First-principles data

a beta-SiB3(301) slab was studied in DFT (r2SCAN) (remark: may be polar), where its surface energy σ equals 2.28 J/m2.